Calculated properties

Hf7Te (Fm-3m)
functional: MACE-MPA-0 (machine-learned potential)
bulk modulus: 105 GPa

monoclinic benzene (C6H6), -1.5% (001) biaxial strain
functional: HSE06+D3
lattice constant a: 5.549 Å
lattice constant b: 5.479 Å
lattice constant c: 7.953 Å
density: 1.149 g/cm³
mean distance to the nearest neighbour: 1.083 Å
shortest distance from C to its first shell of neighbours: 1.083 Å

TaW4Ru4 (I4/mmm)
functional: DFT (r2SCAN)
formation energy: 0.10 eV/atom

C6H12N2PdS4 (P-1), 3 GPa
functional: DD-r2SCANH
computed smallest direct gap: 4.283 eV

YbPd3B2 (P6/mmm)
functional: DFT (r2SCAN)
remark: doubtful: two programs disagree under PBEsol
density of states within about 0.2 eV of the Fermi level: 0.332 states/eV per atom

ZnSe (P42/mnm), +1.5% biaxial strain in the (100) plane
functional: Stillinger-Weber (force field)
energy relative to the unstrained cell: 3.548 meV/atom
mean in-plane stress, positive in tension: 1.511 GPa

Ti2RuNi2Si5 (P4mm)
functional: v2-sregTM
density of states within about 0.4 eV of the Fermi level: 0.423 states/eV per atom

Al8As3Sb5 (R3m), 4 GPa
functional: DFT (r2SCAN)
hole mass (harmonic mean over directions): 0.304 m_e